Calculations on Hf3ZrS4Se4 (space group Pm) with PBE+D3(BJ) yield a mean interlayer distance of 5.949 Å.